one Ni atom on free-standing monolayer 1H-MoS2 with Nb in place of one Mo by rev-vdW-DF2 on r²SCAN+rVV10 geometries (remark: the same calculation in r2SCAN+rVV10 missed its lab check; the path crosses beside the opening) -> relative energy of the permeation transition state (reference: isolated atom) -0.58 eV, energy change from an adatom on the pristine sheet to the transition state for crossing the sheet 2.84 eV